DFT results

YTe2 [P4/nmm], r2SCAN structure
functional: LAK
remark: without dispersion, so weakly bound layers or chains may lie too far apart
mean Fermi velocity: 13.9 ×10⁵ m/s

intermetallic Ti2Ag [No. 139], DFT-r2SCAN optimised crystal structure
functional: LAK
mean Fermi velocity: 4.81 ×10⁵ m/s

intermetallic Lu5Ir2 [No. 15], relaxed using the r2SCAN functional, b the shortest axis and a the longest
functional: LAK
mean Fermi velocity: 2.43 ×10⁵ m/s

intermetallic Zr3Pd4 [No. 148], DFT-r2SCAN optimised crystal structure
functional: r2SCAN+SOC
mean Fermi velocity: 3.17 ×10⁵ m/s

lanthanum nickel phosphide (LaNi5P3) [No. 63], structure optimized with r2SCAN, axes chosen so that b > c > a
functional: PBEsol
mean Fermi velocity: 2.35 ×10⁵ m/s

hafnium ruthenium silicide (HfRuSi) [No. 46], crystal structure from r2SCAN, cell edges c, a, b in order of increasing length
functional: LAK
mean Fermi velocity: 3.87 ×10⁵ m/s

barium copper phosphide (Ba2Cu3P4) [No. 72], crystal structure from r2SCAN, cell edges c, a, b in order of increasing length
functional: r2SCAN+SOC
mean Fermi velocity: 5.01 ×10⁵ m/s

AuCu3-type YSn3 [Pm-3m], r2SCAN structure
functional: LAK
mean Fermi velocity: 11.3 ×10⁵ m/s

tungsten cobalt boride (W3CoB3) [No. 63], r2SCAN-relaxed structure, a < b < c
functional: HSE06
mean Fermi velocity: 4.56 ×10⁵ m/s

lanthanum palladium antimonide (LaPdSb2) [No. 129], DFT-r2SCAN optimised crystal structure
functional: PBEsol
remark: without dispersion, so weakly bound layers or chains may lie too far apart
mean Fermi velocity: 4.91 ×10⁵ m/s

cesium copper selenide (Cs2Cu5Se4) [No. 63], structure optimized with r2SCAN, axes chosen so that b > c > a
functional: r2SCAN+SOC
mean Fermi velocity: 2.65 ×10⁵ m/s

AlB2-type scandium diboride, DFT-r2SCAN optimised crystal structure
functional: LAK
mean Fermi velocity: 6.85 ×10⁵ m/s

Ag3Sb [Pmmn], r2SCAN structure, axes a < c < b
functional: r2SCAN+SOC
mean Fermi velocity: 6.53 ×10⁵ m/s

face-centered cubic elemental potassium, DFT-r2SCAN optimised crystal structure
functional: r2SCAN
mean Fermi velocity: 8.43 ×10⁵ m/s

PtSbSe [P213], r2SCAN structure
functional: LAK
mean Fermi velocity: 4.69 ×10⁵ m/s

intermetallic CaGa4 [No. 139], DFT-r2SCAN optimised crystal structure
functional: r2SCAN
mean Fermi velocity: 11.1 ×10⁵ m/s

tetragonal moly disilicide, DFT-r2SCAN optimised crystal structure
functional: r2SCAN
mean Fermi velocity: 6.43 ×10⁵ m/s

HfRuP [P-62m], r2SCAN structure
functional: LAK
mean Fermi velocity: 3.06 ×10⁵ m/s

silver bismuth oxide (Ag2BiO3) [No. 52], r2SCAN-relaxed structure, a < b < c
functional: r2SCAN+SOC
remark: its Fermi surface is small, so slight doping could change this greatly
mean Fermi velocity: 3.12 ×10⁵ m/s

calcium copper phosphide (Ca2Cu6P5) [No. 139], DFT-r2SCAN optimised crystal structure
functional: LAK
mean Fermi velocity: 5.95 ×10⁵ m/s

polarite (BiPbPd2), r2SCAN cell and atomic positions, with c > a > b
functional: HSE06
mean Fermi velocity: 7.20 ×10⁵ m/s

Pt3In7 [Im-3m], r2SCAN structure
functional: r2SCAN+SOC
mean Fermi velocity: 8.63 ×10⁵ m/s

lanthanum iridium arsenide (LaIrAs) [No. 109], DFT-r2SCAN optimised crystal structure
functional: r2SCAN+SOC
mean Fermi velocity: 3.80 ×10⁵ m/s

SrPd2As2 [I4/mmm], r2SCAN structure
functional: LAK
mean Fermi velocity: 7.10 ×10⁵ m/s

half-Heusler BiCuMg, DFT-r2SCAN optimised crystal structure
functional: HSE06
mean Fermi velocity: 8.45 ×10⁵ m/s

beta-NbPd3 [No. 59], crystal structure from r2SCAN, cell edges c, a, b in order of increasing length
functional: r2SCAN
mean Fermi velocity: 4.04 ×10⁵ m/s

rock-salt lanthanum monobismuthide, DFT-r2SCAN optimised crystal structure
functional: r2SCAN+SOC
remark: without dispersion, so weakly bound layers or chains may lie too far apart
mean Fermi velocity: 5.15 ×10⁵ m/s

alpha-MgPd3, DFT-r2SCAN optimised crystal structure
functional: r2SCAN
mean Fermi velocity: 4.98 ×10⁵ m/s

Y3Rh3Ga8 [Immm], r2SCAN structure, axes a < b < c
functional: r2SCAN+SOC
mean Fermi velocity: 3.89 ×10⁵ m/s

intermetallic LiHg3 [No. 194], DFT-r2SCAN optimised crystal structure
functional: HSE06
mean Fermi velocity: 12.7 ×10⁵ m/s

hcp rhenium, DFT-r2SCAN optimised crystal structure
functional: HSE06
remark: the lattice has imaginary phonons at 295 K in one or more functionals
mean Fermi velocity: 8.04 ×10⁵ m/s

zirconium dodecaboride (ZrB12) [No. 225], DFT-r2SCAN optimised crystal structure
functional: PBEsol
mean Fermi velocity: 11.2 ×10⁵ m/s